DFT results

[r²SCAN] InGa5PAs5 (space group Pm), Cd-on-Ga substitution (site 4 of 5), 1 in every 10 substituted: substitution energy = 1.23 eV